DFT results

Compound  Space group  expt.  Method  Remark  net spin moment [μB/atom]
BP  P63/mmc  -  r²SCAN+rVV10  -  0.00
B₈V₃  C2/m  -  r²SCAN  -  0.00
Mg₆N₄O₅Ti₂V  P2/c  -  r²SCAN  -  0.00
La₈O₃Sn₄  P4mm  -  r²SCAN  the magnetic order is undecided  0.08
lithium zinc iodide (Li₂ZnI₄)  Fd3̄m  -  r²SCAN+rVV10  -  0.00
Na3SnBi2  C2/m  -  r²SCAN+rVV10  -  0.00
Hf₁₈Li₅MgN₂₄  P3̄m1  -  GGA-PBEsol  -  0.00
Li16Cu5Al11  F-43m  -  GGA-PBEsol  -  0.00
OsSi₇  R3̄  -  r²SCAN  -  0.00
HgAl3BiSb2Te  Pmm2  -  r²SCANh  -  0.00
BC₂Li₃  C2/m  -  vdW-DF-cx  -  0.00
Cd₂CuS₆Sb₂Tl  I4̄2m  -  r²SCAN  -  0.00
In₂Rb₂S₃Te  C2/c  -  r²SCAN+rVV10  -  0.00
K5CuO4  P21/c  -  r²SCAN+U  -  0.00
Cd₂GeMgSe₂Te₂  P3m1  -  r²SCAN+rVV10  -  0.00
3C-germanium carbide  -  -  r²SCAN+rVV10  -  0.00
Os₁₅PdSi₁₆  R3  -  r²SCAN  -  0.00
BaO₆S₂  Pa3̄  -  HSE  -  0.00
AsCuOTm  P4/nmm  -  r²SCAN  4f moments left out  0.00
AlTaSiO6  P42nm  -  HSE  -  0.00
CErFe₂Ge₂  P4/mmm  -  r²SCAN  4f moments left out; the magnetic order is undecided  0.00
Ir₃Mg₂Sb  P3̄m1  -  r²SCAN  -  0.00
RaS₃Zr  P6₃/mmc  -  r²SCAN+rVV10  -  0.00
β-BiFeO3  Pnma  BiFeO3 (perovskite): saturation moment per atom 0.01 μB (in a saturating field, 5 K, weak ferromagnetism of canted antiferromagnet, epitaxial film, SQUID magnetometry)  r²SCAN+U  -  0.00
Li₂N₇Ti₅  C2/m  -  r²SCAN  -  0.00
Br₃CdK  R3̄  -  r²SCAN  -  0.00
H₅Li₄Pd  I4/m  -  r²SCAN  -  0.00
BaGe₂Se₃Te₂  I4₁/amd  -  r²SCAN+rVV10  -  0.00
S₆Ta₃Y  P6₃22  -  HSE  -  0.00
orthorhombic dimolybdenum carbide  -  -  r²SCAN  -  0.00
MgZnSiO4  Pnma  -  r²SCAN  -  0.00
CaAl2Si2-type As₂BaMg₂  -  -  r²SCAN  -  0.00